When RbLi6IrO6 (R-3m) is calculated with r2SCAN, the V/N is 10 Å^3/atom.
We ran r2SCAN on Gd2CTe (P63/mmc) and found that its largest atomic magnetic moment is 6.98 Bohr magnetons, its magnetization is 0.00 T, its absolute spin polarisation at the Fermi level is 0.0 % and its ferromagnetic stabilization energy relative to the lowest competing magnetic order is -1 meV per magnetic atom.
When NiNa2As2 (Cmcm) is calculated with r2SCAN, the ΔEf is -0.5 eV per atom.
We ran r2SCAN+U on CrNa3F6 (Fm-3m) and found that its calculated smallest valence-to-conduction band separation at the same k-point is 4.21 eV.
We ran PBEsol+DMFT at 600 K, paramagnetic on FeTaV2O8 (Imm2) (double counting: following, kelvin: 600) and found that its largest PM-state long-lived site magnetic moment along one axis calculated with DMFT is 4.6 Bohr magnetons and its maximum instantaneous local moment along a single axis (DMFT) is 4.68 Bohr magnetons.
When CdC6I2 (P63mc) is calculated with r2SCAN+rVV10, the calculated VBM–CBM gap is 0.0 eV.
We ran r2SCAN+D4 on AsF3 (P213) and found that its calculated smallest valence-to-conduction band separation at the same k-point is 6.40 eV.
When CuB2AsS2 (I-4m2) is calculated with r2SCAN, the magnetic moment per atom is 0.0 μB/atom.